First-principles data

ωB97M-V/SMD//B3LYP-D4 with no outer waters run on aqueous [VO(C2H6O7P2)(H2O)3], distorted octahedral, doublet, ligand bound by 2 phosphoryl O, protonated at alcohol O and phosphoryl O ×2; ligand, in any protonation state: 1-hydroxyethane-1,1-diphosphonate finished: highest occupied MO energy = -9.911 eV, LUMO energy (may be a diffuse state) = 0.338 eV, ΔG_solv (implicit solvent) = -319.6 kJ/mol, molecular dipole moment = 21.97 D
ωB97M-V/SMD//B3LYP-D4 with no outer waters run on aqueous [TaO(HPO4)(OH)3(H2O)]²⁻, distorted octahedral, singlet, ligand bound by 1 phosphoryl O, protonated at phosphoryl O; ligand, in any protonation state: phosphate finished: highest occupied MO energy = -9.755 eV, LUMO energy (may be a diffuse state) = 0.847 eV, ΔG_solv (implicit solvent) = -865.1 kJ/mol, molecular dipole moment referenced to the center of mass = 16.74 D
ωB97M-V/SMD//B3LYP-D4 with no outer waters run on [Hg(SO4)2(H2O)4]²⁻ dissolved in water, octahedral, singlet, ligand bound by 2 sulfuryl O; ligand, in any protonation state: sulfate finished: highest occupied MO energy = -9.678 eV, LUMO energy (may be a diffuse state) = 0.118 eV, ΔG_solv (implicit solvent) = -830.2 kJ/mol, molecular dipole moment referenced to the center of mass = 19.44 D
ωB97M-V/SMD//B3LYP-D4 with no outer waters run on Ag(C2H3O2)2⁻ (aq), linear, singlet, ligand bound by 2 carboxyl O; ligand, in any protonation state: acetate finished: highest occupied MO energy = -9.221 eV, LUMO energy (may be a diffuse state) = 0.811 eV, ΔG_solv (implicit solvent) = -235.8 kJ/mol, molecular dipole moment referenced to the center of mass = 0.84 D